Computed values

NbNiSi (F-43m)
functional: DFT-PBEsol
bulk modulus B: 192 GPa

ScSi2NbO8 (I-4m2)
functional: MACE-MPA-0+D3(BJ) (machine-learned potential)
C44: 83.44 GPa
polycrystalline Poisson's ratio ν (Hill average): 0.311
isotropic aggregate VP: 8.902 km/s
polycrystalline shear wave velocity: 4.662 km/s
elastic Debye temperature θD: 705.5 K